First-principles data

a (11-20)-oriented CoNi4Cu3 surface (P3m1, trigonal) (6.2 Å slab) was studied in r2SCAN meta-GGA, where its work function equals 4.47 eV.